Simulation summary

Formula; Symmetry; System; Theory; Remark; Result
magnesium aluminum oxide MgAl28O42; P3; -; GW (G0W0@r2SCAN); -; theoretical band gap Eg 5.81 eV
MoFeSn intermetallic; F-43m; (110) facet, no spin; r2SCAN; -; surface energy σ 2.24 J/m2
CdBON; R-3c; -; r2SCAN; -; bulk modulus B0 129 GPa
Y2Bi12HfOsO24; R-3; -; r2SCAN; -; net magnetization 0.00 μ_B/atom
chromium niobium oxide Cr7Nb5O24; Cmm2; (010) facet; r2SCAN; on the second side of (010), O next to Cr, H to O; adsorption energy ΔE_ads of H2O dissociated into neighboring fragments, calculated with r2SCAN -1.10 eV
calcium tungsten oxide Ca2W3O8; Cm; -; r2SCAN+U; -; net magnetization 0.00 μ_B/atom
tungsten molybdenum gold silicide W2MoAu2Si5; P4/nmm; (001) facet; r2SCAN; -; surface energy σ 1.08 J/m2
RbCa23Zr3TaO32; Cm; -; r2SCAN0; -; formation enthalpy -3.27 eV/atom